Formula; System; Functional; Remark; Shift in adsorption energy vs. the clean surface (positive if weaker) [eV]
(CH3)3CNH2 adsorbed on Ru(0001) precovered with 1.3 hfac per nm²; 1.59 nm² cell, hfac: hexafluoroacetylacetonate; r2SCAN+rVV10//rev-vdW-DF2; "the same calculation in rev-vdW-DF2 missed its lab check on clean surfaces; the clean surface's cell may differ in width"; -0.65